Simulation summary

According to r²SCAN+rVV10, ScPdAs in P4/nmm has a volume per atom of 17 A^3/atom.